DFT (PBEsol) run on alpha-cristobalite SiO2 (101) surface carrying 4.9 × 10¹⁴ single silanols/cm², band of the Si-O stretch of OH bonded to Si (the higher in wavenumber of 2 such; one mode per cell) at the reacting site after the step O-SiMe3* + SiH2(NEt2)2 → O-SiH2(NEt2)* + SiMe3(NEt2) (earlier: SiMe3(NMe2) binds at O-H and loses NMe2 as HNMe2), computational cell 1.6 nm² in area (remark: not checked against measurements; the product may have lower forms) finished: infrared intensity per cell for polarization perpendicular to the surface = 95 km/mol